Compound	Space group	Theory	Magnetic moment [μ_B/atom]
NaLiCr2F8	Immm	PBE	0.50